| formula | symmetry | method | remark | DOS near E_F (about ±0.4 eV) [states/eV per atom] | DOS spin polarization near E_F [%] | largest atomic spin magnetic moment [Bohr magnetons] |
|---|---|---|---|---|---|---|
| CoCu3Al5 | C2 | DFT-HSE06 | doubtful: the cells may be in different spin or electronic states, so their differences needn't come from the stated change | 0.291 | -4.85 | 2.002 |